Calculated properties

hydroxylated alpha-phase Al2O3 (0001) with 15.3 × 10¹⁴ bridging OH groups per cm², N atom (in a molecule with no bond to the surface; bonded to N and C) of intact adsorbed benzotriazole, coverage 0.73 per nm² by r²SCAN ΔSCF on r²SCAN+rVV10 geometries (remark: its lab check passed, but had no case like this) -> binding energy E_b of the nitrogen 1s level with respect to the vacuum level of the surface without adsorbates (calibrated to one measured line) 404.00 eV